DFT results

Na2Cd2F7 [Cmmm] by r2SCAN => PDOS(E_F) of cadmium 4d orbitals per eV per atom of Cd 0.51, PDOS(E_F) of fluorine 2p orbitals per eV per atom of F 0.90
Ba2GaBiAs [P21/m] by r2SCAN+rVV10 => PDOS(E_F) of barium 5d orbitals per eV per atom of Ba 0.43, PDOS(E_F) of gallium 4s orbitals per eV per atom of Ga 0.13, PDOS(E_F) of gallium 4p orbitals per eV per atom of Ga 0.50, PDOS(E_F) of bismuth 6s orbitals per eV per atom of Bi 0.042, PDOS(E_F) of bismuth 6p orbitals per eV per atom of Bi 0.35, PDOS(E_F) of arsenic 4s orbitals per eV per atom of As 0.006
Te3Se [Cmmm] by r2SCAN+rVV10 => PDOS(E_F) of tellurium 5s orbitals per eV per atom of Te 0.035, PDOS(E_F) of tellurium 5p orbitals per eV per atom of Te 0.51, PDOS(E_F) of selenium 4p orbitals per eV per atom of Se 0.58
Y3Sb [P42/n] by r2SCAN+rVV10 => PDOS(E_F) of yttrium 4d orbitals per eV per atom of Y 0.86, PDOS(E_F) of antimony 5s orbitals per eV per atom of Sb 0.011, PDOS(E_F) of antimony 5p orbitals per eV per atom of Sb 0.089
Hf2Zr8MnSb5 [I422] by r2SCAN => PDOS(E_F) of hafnium 5d orbitals per eV per atom of Hf 0.92, PDOS(E_F) of zirconium 4d orbitals per eV per atom of Zr 0.83, PDOS(E_F) of manganese 3d orbitals per eV per atom of Mn 0.74, PDOS(E_F) of antimony 5s orbitals per eV per atom of Sb 0.013, PDOS(E_F) of antimony 5p orbitals per eV per atom of Sb 0.10
Mg2Ir2Al [Immm] by r2SCAN => PDOS(E_F) of iridium 5d orbitals per eV per atom of Ir 0.48, PDOS(E_F) of aluminum 3p orbitals per eV per atom of Al 0.21
Pd2InGe [P21/m] by r2SCAN => PDOS(E_F) of palladium 4d orbitals per eV per atom of Pd 0.24, PDOS(E_F) of indium 5s orbitals per eV per atom of In 0.072, PDOS(E_F) of indium 5p orbitals per eV per atom of In 0.36, PDOS(E_F) of germanium 4s orbitals per eV per atom of Ge 0.061, PDOS(E_F) of germanium 4p orbitals per eV per atom of Ge 0.54
Zr2AuAl [Pmmm] by r2SCAN => PDOS(E_F) of zirconium 4d orbitals per eV per atom of Zr 1.03, PDOS(E_F) of gold 5d orbitals per eV per atom of Au 0.14, PDOS(E_F) of aluminum 3p orbitals per eV per atom of Al 0.28
La5RhAu2 [Pbam] by r2SCAN => PDOS(E_F) of lanthanum 5d orbitals per eV per atom of La 1.14, PDOS(E_F) of lanthanum 4f orbitals per eV per atom of La 0.13, PDOS(E_F) of rhodium 4d orbitals per eV per atom of Rh 0.18, PDOS(E_F) of gold 5d orbitals per eV per atom of Au 0.064
Sr8Ga2Sn [C2/m] by r2SCAN => PDOS(E_F) of strontium 4d orbitals per eV per atom of Sr 0.38, PDOS(E_F) of gallium 4s orbitals per eV per atom of Ga 0.022, PDOS(E_F) of gallium 4p orbitals per eV per atom of Ga 0.20, PDOS(E_F) of tin 5s orbitals per eV per atom of Sn 0.019, PDOS(E_F) of tin 5p orbitals per eV per atom of Sn 0.17
YBi2Cu2O4Se2 [I4/mmm] by r2SCAN => PDOS(E_F) of yttrium 4d orbitals per eV per atom of Y 0.007, PDOS(E_F) of bismuth 6s orbitals per eV per atom of Bi 0.021, PDOS(E_F) of bismuth 6p orbitals per eV per atom of Bi 0.032, PDOS(E_F) of copper 3d orbitals per eV per atom of Cu 0.41, PDOS(E_F) of oxygen 2p orbitals per eV per atom of O 0.017, PDOS(E_F) of selenium 4p orbitals per eV per atom of Se 0.60
Ba6NiPdAu2 [R3] by r2SCAN => PDOS(E_F) of barium 5d orbitals per eV per atom of Ba 0.49, PDOS(E_F) of nickel 3d orbitals per eV per atom of Ni 0.15, PDOS(E_F) of palladium 4d orbitals per eV per atom of Pd 0.047, PDOS(E_F) of gold 5d orbitals per eV per atom of Au 0.015
MnPd2Au [P4/mmm] by r2SCAN => PDOS(E_F) of manganese 3d orbitals per eV per atom of Mn 0.17, PDOS(E_F) of palladium 4d orbitals per eV per atom of Pd 0.25, PDOS(E_F) of gold 5d orbitals per eV per atom of Au 0.062
PrCo2As2 [I4/mmm] by r2SCAN => PDOS(E_F) of praseodymium 5d orbitals per eV per atom of Pr 0.39, PDOS(E_F) of cobalt 3d orbitals per eV per atom of Co 0.54, PDOS(E_F) of arsenic 4s orbitals per eV per atom of As 0.030, PDOS(E_F) of arsenic 4p orbitals per eV per atom of As 0.21
Y6MgAg5 [Immm] by r2SCAN => PDOS(E_F) of yttrium 4d orbitals per eV per atom of Y 0.84, PDOS(E_F) of silver 4d orbitals per eV per atom of Ag 0.054
fcc ruthenium by r2SCAN => PDOS(E_F) of ruthenium 4d orbitals per eV per atom of Ru 0.99
Mg6Ni2Ga [Immm] by r2SCAN => PDOS(E_F) of nickel 3d orbitals per eV per atom of Ni 0.54, PDOS(E_F) of gallium 4s orbitals per eV per atom of Ga 0.055, PDOS(E_F) of gallium 4p orbitals per eV per atom of Ga 0.54
Cs3Tl2Br7 [I4/mmm] by r2SCAN+rVV10 => PDOS(E_F) of thallium 6s orbitals per eV per atom of Tl 0.41, PDOS(E_F) of thallium 6p orbitals per eV per atom of Tl 0.056, PDOS(E_F) of bromine 4p orbitals per eV per atom of Br 0.17
Ti6C4Bi [Cmcm] by r2SCAN => PDOS(E_F) of titanium 3d orbitals per eV per atom of Ti 0.49, PDOS(E_F) of carbon 2p orbitals per eV per atom of C 0.048, PDOS(E_F) of bismuth 6s orbitals per eV per atom of Bi 0.004, PDOS(E_F) of bismuth 6p orbitals per eV per atom of Bi 0.14
Sr2RhPdAl4 [Amm2] by r2SCAN => PDOS(E_F) of strontium 4d orbitals per eV per atom of Sr 0.43, PDOS(E_F) of rhodium 4d orbitals per eV per atom of Rh 0.42, PDOS(E_F) of palladium 4d orbitals per eV per atom of Pd 0.14, PDOS(E_F) of aluminum 3p orbitals per eV per atom of Al 0.42
FeSb2 [I4/mcm] by r2SCAN => PDOS(E_F) of iron 3d orbitals per eV per atom of Fe 0.65, PDOS(E_F) of antimony 5s orbitals per eV per atom of Sb 0.034, PDOS(E_F) of antimony 5p orbitals per eV per atom of Sb 0.27
MgGa2As2 [P2/m] by r2SCAN => PDOS(E_F) of gallium 4s orbitals per eV per atom of Ga 0.013, PDOS(E_F) of gallium 4p orbitals per eV per atom of Ga 0.030, PDOS(E_F) of arsenic 4s orbitals per eV per atom of As 0.002, PDOS(E_F) of arsenic 4p orbitals per eV per atom of As 0.064
Ca3NiCu8 [R-3m] by r2SCAN => PDOS(E_F) of calcium 3d orbitals per eV per atom of Ca 0.39, PDOS(E_F) of nickel 3d orbitals per eV per atom of Ni 0.68, PDOS(E_F) of copper 3d orbitals per eV per atom of Cu 0.11
RuSbTe [Pmn21] by r2SCAN => PDOS(E_F) of ruthenium 4d orbitals per eV per atom of Ru 0.82, PDOS(E_F) of antimony 5s orbitals per eV per atom of Sb 0.020, PDOS(E_F) of antimony 5p orbitals per eV per atom of Sb 0.27, PDOS(E_F) of tellurium 5s orbitals per eV per atom of Te 0.017, PDOS(E_F) of tellurium 5p orbitals per eV per atom of Te 0.24
MgPd7Pt4 [P-1] by r2SCAN => PDOS(E_F) of palladium 4d orbitals per eV per atom of Pd 1.35, PDOS(E_F) of platinum 5d orbitals per eV per atom of Pt 1.86
Zr3Ag4 [I4/mmm] by r2SCAN => PDOS(E_F) of zirconium 4d orbitals per eV per atom of Zr 0.63, PDOS(E_F) of silver 4d orbitals per eV per atom of Ag 0.028
Ta2Mn3Al [P63/mmc] by r2SCAN => PDOS(E_F) of tantalum 5d orbitals per eV per atom of Ta 0.53, PDOS(E_F) of manganese 3d orbitals per eV per atom of Mn 0.48, PDOS(E_F) of aluminum 3p orbitals per eV per atom of Al 0.12
LaRuRhSi2 [I-4m2] by r2SCAN => PDOS(E_F) of lanthanum 5d orbitals per eV per atom of La 0.77, PDOS(E_F) of lanthanum 4f orbitals per eV per atom of La 0.073, PDOS(E_F) of ruthenium 4d orbitals per eV per atom of Ru 0.44, PDOS(E_F) of rhodium 4d orbitals per eV per atom of Rh 0.27, PDOS(E_F) of silicon 3p orbitals per eV per atom of Si 0.24
Ni3In [Pmmn] by r2SCAN => PDOS(E_F) of nickel 3d orbitals per eV per atom of Ni 0.99, PDOS(E_F) of indium 5s orbitals per eV per atom of In 0.058, PDOS(E_F) of indium 5p orbitals per eV per atom of In 0.24
In2CrCl4 [I4/mmm] by r2SCAN+U+rVV10 => PDOS(E_F) of indium 5s orbitals per eV per atom of In 0.003, PDOS(E_F) of indium 5p orbitals per eV per atom of In 0.009, PDOS(E_F) of chromium 3d orbitals per eV per atom of Cr 0.48, PDOS(E_F) of chlorine 3p orbitals per eV per atom of Cl 0.038
Sc4Ni3C5 [C2/m] by r2SCAN => PDOS(E_F) of scandium 3d orbitals per eV per atom of Sc 0.49, PDOS(E_F) of nickel 3d orbitals per eV per atom of Ni 0.40, PDOS(E_F) of carbon 2p orbitals per eV per atom of C 0.17
LaMgPd6 [P4/mmm] by r2SCAN => PDOS(E_F) of lanthanum 5d orbitals per eV per atom of La 0.64, PDOS(E_F) of lanthanum 4f orbitals per eV per atom of La 0.032, PDOS(E_F) of palladium 4d orbitals per eV per atom of Pd 0.60